With r2SCAN+rVV10 on r2SCAN geometries, we obtain for the recoil ejection of H from the surface of Si0.5Ge0.5(100)-(2×1), with one H on each dimer atom, then modified (added HF: 4.9 per nm²) (kick along the outward normal to the H atom, which has 1 H-Ge bond to the surface and lies 0.91 Å below the highest atom, 1.22 nm² cell at 0 K) (remark: not checked against measurements) a neutral H removal energy at frozen geometry of 3.43 eV.
With r2SCAN, we obtain for the recoil ejection of Mo from the surface of pristine molybdenum (211) surface (0 K, 0.97 nm² cell, Mo kicked outward along the normal, 12 Mo-Mo bonds to the surface, 1.05 Å below the topmost atom) (remark: this method missed its lab check on differences between elements' cohesive energies) a neutral Mo removal energy at frozen geometry of 8.35 eV.
Calculations on the recoil ejection of Hf from the surface of amorphous HfO<sub>2</sub> surface with 6.7 nm⁻² OH, modified by OH→Cl replacement at 3.3 nm⁻² (Hf launched straight out along the surface normal, 5×Hf-O + 2×Hf-Cl bonds, 3.39 Å under the highest atom, A = 1.19 nm², T = 0 K) with RPBE on r2SCAN geometries (remark: not checked against measurements; a learned potential made the glass) yield a neutral Hf removal energy at frozen geometry of 21.65 eV.
With PBEsol on r2SCAN geometries, we obtain for the recoil ejection of H from the surface of H-passivated Si(110) (initially one H per top-layer Si) with HCl added at a coverage of 0.8 nm⁻² (T = 0 K, cell area A = 1.25 nm², outward recoil ⊥ surface, outermost H bound to 1 surface Si) (remark: the same calculation in r2SCAN missed its lab check on differences between elements' cohesive energies) a neutral H removal energy at frozen geometry of 3.65 eV.
Calculations on the recoil ejection of NH3 from the surface of β-Si3N4(0001) with 6.0 NH2 and 6.0 NH per nm², then modified (added HF: 1.3 per nm²) (kick along the outward normal to the group NH3 as a whole, which has no covalent bonds to the surface and whose N lies 0.64 Å below the highest atom, 1.50 nm² cell at 0 K) with RPBE on r2SCAN geometries (remark: not checked against measurements) yield an energy cost of removing a neutral NH<sub>3</sub> group with both fragment and surface held rigid of 0.19 eV.
Calculations on the recoil ejection of O from the surface of fluorinated α-Al2O3(0001), with 15.3 bridging F per nm², then modified (O replaced by 2 F: 0.7 per nm²) (O sitting 4.54 Å below the top atom, 3-fold coordinated to substrate Al, kicked straight out along the normal, lateral cell area 1.37 nm², 0 K) with RPBE on r2SCAN geometries (remark: not checked against measurements) yield a neutral O removal energy at frozen geometry of 9.23 eV.
Calculations on the recoil ejection of Al from the surface of initially bare Al(111), then modified (added O: 14.5 per nm²) (kick along the outward normal to the Al atom, which has 9 Al-Al and 3 Al-O bonds to the surface and lies 0.72 Å below the highest atom, 0.83 nm² cell at 0 K) with r2SCAN+rVV10 on r2SCAN geometries (remark: the same calculation in r2SCAN missed its lab check on differences between elements' cohesive energies) yield a neutral Al removal energy at frozen geometry of 8.24 eV.
Calculations on the recoil ejection of TiO from the surface of initially bare TiN(100), then modified (N replaced by O: 2.8 per nm²) (kick along the outward normal to the group TiO as a whole with ligands that it shared with its neighbours, which has 3 Ti-N, 1 Ti-O and 4 O-Ti bonds to the surface and whose Ti lies 0.22 Å below the highest atom, 0.71 nm² cell at 0 K) with RPBE on r2SCAN geometries (remark: not checked against measurements) yield an energy cost of removing a neutral TiO group with both fragment and surface held rigid of 10.20 eV.
With PBEsol on r2SCAN geometries, we obtain for the recoil ejection of OH from the surface of hydroxylated monoclinic ZrO2(001), with 7.5 bridging OH per nm² (kick along the outward normal to the group OH as a whole, which has 2 O-Zr bonds to the surface and whose O lies 0.48 Å below the highest atom, 1.07 nm² cell at 0 K) (remark: not checked against measurements) an energy cost of removing a neutral OH group with both fragment and surface held rigid of 6.10 eV.
Calculations on the recoil ejection of O from the surface of Ru(0001), with a quarter layer of O in hcp hollows (2×2) (kick along the outward normal to the O atom, which has 3 O-Ru bonds to the surface and is outermost, 1.01 nm² cell at 0 K) with RPBE on r2SCAN geometries (remark: the same calculation in r2SCAN missed its lab check on differences between elements' cohesive energies) yield a neutral O removal energy at frozen geometry of 5.53 eV.
Calculations on the recoil ejection of O from the surface of bare anatase TiO2(001) (O sitting 0.01 Å below the top atom, 2-fold coordinated to substrate Ti, kicked straight out along the normal, lateral cell area 1.28 nm², 0 K) with RPBE on r2SCAN geometries (remark: not checked against measurements) yield a neutral O removal energy at frozen geometry of 8.22 eV.
With HSE06 on r2SCAN geometries, we obtain for the recoil ejection of MoO from the surface of 1L MoS<sub>2</sub> with 0.7 O_S substitutions per nm² (whole-group outward normal kick of MoO (shared ligands counted), surface bonds 5 Mo-S + 2 O-Mo, Mo depth 1.63 Å below the highest atom, 1.40 nm² cell at 0 K) (remark: not checked against measurements) an energy cost of removing a neutral MoO group with both fragment and surface held rigid of 15.18 eV.
With RPBE on r2SCAN geometries, we obtain for the recoil ejection of O from the surface of bare wz-ZnO(10-10) (O on top of the slab, bound to the surface by 3 O-Zn bonds, kicked 50° off the outward normal along a random unobstructed azimuth, 1.34 nm² lateral cell, 0 K) (remark: not checked against measurements) a neutral O removal energy at frozen geometry of 5.47 eV.
With r2SCAN, we obtain for the recoil ejection of OH from the surface of GaN(10-10), with one OH on each top Ga and one H on each top N (kick along the outward normal to the group OH as a whole, which has 1 O-Ga bond to the surface and whose O lies 0.48 Å below the highest atom, 0.99 nm² cell at 0 K) (remark: not checked against measurements) an energy cost of removing a neutral OH group with both fragment and surface held rigid of 4.92 eV.
With r2SCAN+rVV10 on r2SCAN geometries, we obtain for the recoil ejection of F from the surface of AlN(0001) with three F for every four top Al atoms (T = 0 K, cell area A = 1.00 nm², outward recoil ⊥ surface, outermost F bound to 1 surface Al) (remark: not checked against measurements) a neutral F removal energy at frozen geometry of 7.05 eV.
Calculations on the recoil ejection of CuBr from the surface of copper (111) (clean starting surface, added bromine coverage 13.7 nm⁻²) (whole-group outward normal kick of CuBr (shared ligands counted), surface bonds 3 Cu-Br + 1 Br-Cu, Cu depth 1.39 Å below the highest atom, 0.66 nm² cell at 0 K) with r2SCAN+rVV10 on r2SCAN geometries (remark: the same calculation in r2SCAN missed its lab check on differences between elements' cohesive energies; may be of another electronic state than r2SCAN's) yield an energy cost of removing a neutral CuBr group with both fragment and surface held rigid of 4.14 eV.